## alpha-Al₂O₃ (R3̄c, no. 167), point defect La_Al, neutral, La relaxed off-center, defect concentration 1 × 10²⁰ cm⁻³, 300 K, RTA
PBEsol (partly with r²SCAN force constants) + T-matrix and Boltzmann transport results
remark: the same calculation in r2SCAN missed its lab check; may not be converged in the phonon mesh
phonon frequency (below which 50% of the heat is carried): 5.0 THz
phonon mean free path (below which 50% of the heat is carried): 31 nm

## gas-phase dissociation GeMeI3⁺ (rearranged) → GeI3 + CH3⁺
ωB97M-V//ωB97X-D3(BJ) results
remark: not checked against measurements
dissociation energy at 0 K: 3.75 eV

## low-density amorphous structure of InGaZnO₄ at 5.24 grams per cubic centimetre, H atom (of a hydroxyl; nearest O at 0.975 and 2.17 Å; its O has Zn at 2.11 Å (which has 4 O), In at 2.28 Å (6 O), In at 2.37 Å (6 O)) at interstitial H (charge +1; as a hydroxyl; nearest metals Zn at 2.5 Å, Zn at 2.5 Å, In at 2.8 Å, In at 2.8 Å and Ga at 2.9 Å)
HSE06 on r²SCAN geometries results
remark: such values missed their lab check, which had only other elements; a learned potential made the glass; includes a lasting rearrangement of the glass
quadrupole coupling C_Q of ²H: 0.273 MHz
field-gradient asymmetry η: 0.02

## monoclinic HfO₂ (P2₁/c, no. 14), Al_Hf–Hᵢ complex, charge -1, spin 1/2, about C1 symmetry, nucleus: Hf with 7 O at 2.06 to 2.28 Å, 3.27 Å from the atom with the most spin
PBEsol on HSE06 geometries results
remark: this charge is never the stable one
net spin on the atom (in its Voronoi cell): 0.095 electrons